{"formula": "barium titanium arsenide Ba₄TiAs₄", "sg": "P4̄3n", "case": "(211)-oriented surface", "xc": "DFT-r2SCAN", "remark": "may be polar", "surface energy [J/m2]": 0.8}
{"formula": "ordered Ge₀.₄Si₀.₆Se", "sg": "P1̄", "xc": "r²SCAN+rVV10", "formation energy [eV/atom]": -0.3}